Computed values

According to r2SCAN, the (110) face of RuWTi$_2$ (space group P4/mmm) (film 4.3 angstroms in thickness) has a work function of 4.13 eV. At the PBEsol level, Ba3Pt4Zn7 (space group P-1) shows a density of states within about 0.4 eV of the Fermi level of 0.439 states/eV per atom. At the rVV10 level, NiCoMnSe$_3$ (space group P2$_1$/m) (remark: doubtful) shows a volume of 18.6 Å³ per atom. According to PBEsol, Bi$_2$Ba$_5$O$_2$ (space group C2/m) has a lowest optical phonon at the zone centre (negative if imaginary) of 34.71 cm⁻¹. At the PBEsol level, the (110) surface of MgCd4O5 (space group I4/mmm) (9.3 Å film) (remark: doubtful: the gap is so narrow that the bands may be crossed or inverted) shows a calculated smallest direct gap of 0.343 eV. According to r2SCAN, CuCo$_3$O (space group Pm$\bar{3}$m) has a density of states within about 0.4 eV of the Fermi level of 0.981 states/eV per atom, a spin polarisation near the Fermi level of -78.26 % and a largest spin moment on one atom of 1.475 μB. According to HSE06, AuCuAg$_7$ (space group Cm) has a formation energy of 0.00 eV per atom. At the HSE06 level, Cd incorporated on the Zn sublattice in ZnAg$_2$GeS$_4$ (space group Pmn2$_1$) (1 in every 4 substituted) shows a calculated widest gap near the Fermi level of 1.870 eV and a calculated gap between filled and empty levels of 1.870 eV. When undoped ZnAg2GeS4 (phase not stated) is measured, the band gap is 2.5 eV (powder). According to HSE06, the (10$\bar{1}$0) face of Hg$_2$U (space group P6/mmm) (film 17.6 angstroms in thickness) (remark: doubtful: it includes the strain energy of another functional's geometry) has a surface energy of 0.92 J/m². At the rev-vdW-DF2 level, neutral antisite Rh on the Al sublattice in Al$_2$Cu$_2$PtRhTi$_2$ (space group P$\bar{4}$m2) (32-atom supercell, elemental reference states) (remark: doubtful: it includes the strain energy of another functional's geometry) shows a formation energy of 1.25 eV. According to PBEsol, the (10$\bar{1}$0) face of In$_3$NiRh$_2$ (space group P$\bar{3}$m1) (film 3.9 angstroms in thickness) has a surface energy of 1.40 J/m². According to HISS+SOC, the (001) surface of SrAg2GeS4 (space group I222) (7.6 Å film) has an electron affinity of 3.26 eV. According to HSE06, the (0001) face of AgYSSe (space group R$\bar{3}$m) (film 10.9 angstroms in thickness) has an ionization potential of 6.70 eV. At the HSE06 level, the (100) face of TaInO$_4$ (space group Cmmm) (film 10.1 angstroms in thickness) shows a calculated band gap of 1.23 eV. At the PBEsol level, Al incorporated on the Ni sublattice in NiV$_3$ (space group Pm$\bar{3}$n) (1 in every 8 substituted) shows a density of states within about 0.4 eV of the Fermi level of 1.261 states/eV per atom. According to PBEsol, Ni incorporated on the Zn sublattice in Zn$_2$Ca$_2$Sr (space group I4/mmm) (dopant: Ni, 10%) has a density of states within about 0.4 eV of the Fermi level of 0.928 states/eV per atom.